Q: What does r2SCAN give for an O vacancy (charge +1; the missing O was bonded to 1 In, 1 Ga and 1 Zn; nearest metals In at 1.8 Å, Ga at 2.2 Å, Zn at 2.2 Å, Zn at 2.8 Å and Ga at 3.0 Å) in amorphous InGaZnO4 generated with a cooling rate of 3 K/ps (remark: not checked against measurements; a learned potential made the glass; it may ionize in a larger cell; this form is never the stable one in HSE06)?
A: The overall ESR hyperfine broadening from In, Ga and H nuclei (standard deviation σ) is 307.2 mT, the square root of the second central moment of the full EPR spectrum due to In, Ga and H hyperfine interactions without the nucleus contributing most is 25.8 mT and the PR_spin (fraction of cell, ≈170 atoms) is 0.072.